First-principles data

* LiTlAl2Br8 [No. 147]: r2SCAN+rVV10 ΔE(VB1–VB2) 0.00 eV
* BaZr(AsO4)2 [No. 12]: r²SCAN ΔE(VB1–VB2) 0.06 eV
* BeB2H6 [No. 72]: r2SCAN+rVV10 ΔE(VB1–VB2) 0.31 eV
* C10H15Br2N3Zn [No. 2]: r2SCAN+rVV10 ΔE(VB1–VB2) 0.01 eV
* NaPbAs [No. 186]: r2SCAN+rVV10 ΔE(VB1–VB2) 0.82 eV
* RbGaPo2 [No. 140]: r2SCAN+rVV10 ΔE(VB1–VB2) 0.00 eV
* SrCaMgAsP [No. 36]: r2SCAN+rVV10 ΔE(VB1–VB2) 0.04 eV
* C20H15BrN2OS [No. 2]: r2SCAN+rVV10 ΔE(VB1–VB2) 0.11 eV